Compound	Space group	Functional	Spontaneous magnetization [T]	Spin polarization at EF [%]
ordered Cs1.5K0.5O3	R-3c, No. 167	r2SCAN meta-GGA	0.11	-100